Computed values

According to r2SCAN, Ca on Zr's site next to interstitial H in monoclinic ZrO2 (space group P21/c) (charge -1) has a net atomic charge from Bader analysis for one O atom 1.4 Å from the center of the defect of -1.37 e, a net atomic charge from Bader analysis for one O atom 1.7 Å from the center of the defect of -1.31 e, a net atomic charge from Bader analysis for one O atom 2.4 Å from the center of the defect of -1.29 e, a net atomic charge from Bader analysis for one O atom 2.6 Å from the center of the defect of -1.35 e, a net atomic charge from Bader analysis for one O atom 2.7 Å from the center of the defect of -1.35 e and a net atomic charge from Bader analysis for one Zr atom 3.0 Å from the center of the defect of 2.64 e.

According to r2SCAN on r2SCAN+rVV10 geometries, an O atom (bonded to Ru, and to Zn of the surface) of intact adsorbed RuO4 on wurtzite ZnO(10-10) bearing 11.9 F per nm² after fluorination (coverage 0.75 per nm²) (remark: the surface is metastable, as it has a lower form) has a ground-state Bader charge of O of -0.66 e.

According to r2SCAN, an additional O atom in a-Ta$_{39}$Al$_{14}$N$_{47}$ (in one cell, at the highest saddle of the easiest endless path, with nearby atoms Ta 2.01, Ta 2.04, Al 2.19 Å away) (remark: a learned potential made the glass) has a Bader atomic charge q(O) of -1.33 e, an estimated oxygen partial volume v_O of 2.1 Å³ and a maximum host-atom displacement (N atom) of 1.09 Å.

At the r2SCAN level, the C–La complex (CAl–LaAl) in alpha-Al$_{2}$O$_{3}$ (charge +1, atom: O with 1 C at 1.29 Å, 1 Al at 2.02 Å and 1 La at 2.58 Å, 1.3 Å from the defect) shows a ground-state Bader charge of O of -1.36 e and a Bader charge difference Δq of O (defective minus pristine crystal) of 0.31 e.